{"compound": "cadmium telluride", "system": "In incorporated on the Cd sublattice neighboring Cl incorporated on the Te sublattice, charge 0, atom: Cd with 1 Cl at 2.75 Å and 3 Te at 2.80 to 2.82 Å, 2.8 Å from the defect", "method": "HSE06 ΔSCF on r²SCAN geometries", "remark": "such values missed their lab check, which had only other elements", "Cd 3d core-level shift (CLS) referenced to the ideal bulk crystal [eV]": 0.31}
{"compound": "TaN(001)/amorphous HfO2/TaN(001) with an excess of 4.8 O atoms nm⁻²", "system": "N atom (bonded to 1 Ta at 1.90 Å and 2 Hf at 2.19 Å; 0.1 Å from the defect's centre; 1.9 Å into the amorphous HfO2 from the electrode's outer plane) at an O vacancy (2.0 Å into the amorphous HfO2 from the electrode's outer plane) in a stack", "method": "r²SCAN ΔSCF", "remark": "atoms' shifts narrowly missed their lab check; one small model of the interface; the stack has a lower, rebuilt form; includes a wider rearrangement of the stack; atoms move off their sites", "N 1s core-electron binding energy (CEBE) from the Fermi level, with one-line calibration to experiment [eV]": 396.32, "ΔEB(N 1s) relative to the electrode-interior average without the defect [eV]": -1.71}
{"compound": "decomposition step of surface-bound cyclic CH2CH2CH2CHCH to cyclic CH2CH2CHCHCH plus adsorbed H on Si/Ti-terminated Ti5Si3(0001)", "method": "harmonic transition-state theory on optB88-vdW//rev-vdW-DF2", "remark": "the same calculation in rev-vdW-DF2 missed its lab check on barriers; the program warned about an electronic state", "log10(kf/s⁻¹) at 200 °C": 5.9, "log10(kf/s⁻¹) at 300 °C": 7.1, "log10(kf/s⁻¹) at 400 °C": 8.0, "log10 of the site-normalized backward rate constant in s⁻¹ at unit coverages, 300 °C": 0.1, "log10 of the reactive uptake coefficient per gas-surface collision at T = 300 °C": 0.0}
{"compound": "the first intermediate in the aqueous cleavage of the Si-O bond of Si(OSiH3)2(CH3)-OSiH3 (a cluster model of a low-k organosilicate) by HF with H3O⁺", "system": "3 further explicit waters, etchant at 1 mol/L, its parts already together, associative path; at this point: adduct", "method": "ωB97M-V/SMD//B3LYP-D4", "Wiberg bond order between the central Si and the leaving O": 0.49, "intrinsic atomic orbital partial charge on the central silicon atom [e]": 1.78, "IAO charge on the leaving O [e]": -0.97, "Si-F Wiberg bond order (new bond)": 0.36}
{"compound": "MoSi2", "space_group": "P6222", "system": "C40 structure", "method": "DFT-r2SCAN", "Bader charge of Mo on the site beside 10 Si [e]": 0.14, "Bader charge of Si on the site with 5 Si and 5 Mo neighbors [e]": -0.07}
{"compound": "alpha-quartz silica", "space_group": "P3221, no. 154", "system": "Sn incorporated on the Si sublattice neighboring Al incorporated on the Si sublattice, charge 0, spin 1/2, about C1 symmetry, nucleus: O with 1 Si at 1.61 Å and 1 Al at 1.71 Å, 2.52 Å from the atom with the most spin", "method": "DFT-HSE06", "remark": "HSE06, which gave the structure, may spread the hole too far", "atomic p spin population ρp (PAW sphere) [electrons]": 0.156}
{"compound": "amorphous In-Ga-Zn oxide (In:Ga:Zn = 1:2:1)", "system": "metal with a share of the trapped electrons at interstitial H (charge -1; with two electrons trapped on metals)", "method": "LAK ΔSCF on r²SCAN geometries", "remark": "not checked against measurements; a learned potential made the glass; without the cell's charged background, about 0.2 eV higher per unit of positive charge; some sites may ionize in a larger cell; some sites include a lasting rearrangement of the glass; most sites are probably less stable than at charge +1", "mean Zn 2p core-level binding-energy shift over 10 Zn sites (relative to the Zn mean in the defect-free film) [eV]": -0.27, "Zn 2p binding energy minus its mean value in the defect-free film (minimum over 10 Zn sites) [eV]": -0.68, "ΔBE(Zn 2p) relative to the Zn mean in the defect-free film (max of 10 Zn sites) [eV]": 0.15}
{"compound": "SiHCl3(ad) → SiCl3(ad) + H(ad) on Co/Si-terminated CoSi(100) precovered with 20.5 × 10¹⁴ Co atoms/cm²", "system": "lateral cell area: 1.17 nm²", "method": "RPBE//rev-vdW-DF2", "remark": "it may split as it lands; the path may rise further; only an estimate, as no saddle converged; further bonds break past the saddle; the reactant is unbound in this method, so this means little", "Ea from the adsorbed reactant [eV]": 0.84}